Q: What does TASK give for substitutional C on an O site with added H near the amorphous HfO2/amorphous In3GaZn2O8 interface (6.4 Å into the amorphous In3GaZn2O8 from interface 2) (remark: one site in one model; one charge is only metastable; the glass itself may hold the carrier; the passivant doesn't stay bonded at the defect; includes a wider rearrangement of the stack; the same calculation in HSE06 missed its lab check)?
A: The +7/+6 CTL referenced to the VBM of amorphous In3GaZn2O8 is 2.97 eV.